First-principles data

formula, space group, case, functional, remark, top optical phonon [cm-1]
MoWS2Se2, P-6m2, -1% biaxial strain in the (0001) plane, GFN1-xTB (tight binding), doubtful: it relaxed to a cell whose proportions differ from the given one's by over 8%; without LO-TO splitting, 403
Ni2Pd, Immm, -, MACE-MPA-0 (machine-learned potential), without LO-TO splitting, 215
cubic CoGe, -, at 5 GPa, r2SCAN, without LO-TO splitting, 313
InGaPAs, P3m1, -1% uniaxial strain along [0001], PBE, without LO-TO splitting, 329
MoS2, -, "2D slab, +2.4% biaxial strain in its plane", non-SCC DFTB+LJ (tight binding), without LO-TO splitting, 705
Pb3CdS4, Pmmm, -, PBE, without LO-TO splitting, 241
Al4Se3S, P3m1, -, MACE-MPA-0+D3(BJ) (machine-learned potential), without LO-TO splitting, 434
Al8P3As5, Pm, -2.4% uniaxial strain along [001], PBEsol, without LO-TO splitting, 445